Calculated properties

| Formula | Space group | Functional | Electronic dielectric permittivity ε_el (r2SCAN meta-GGA) | lab value |
|---|---|---|---|---|
| triclinic GaZnCd₂Si₂As₅S | P1 | r²SCAN | 9.73 | - |
| Fr4SF2 | Cmmm | r²SCAN | 3.46 | - |
| Rh2O3(II)-type Al₂O₃ | - | r²SCAN | 3.18 | Al2O3 (sapphire, R-3c): electronic permittivity = 3.071 (single crystal, extrapolated from visible refractive index, refractive index dispersion) |
| InSi2P | Pmn21 | r²SCAN | 11.12 | - |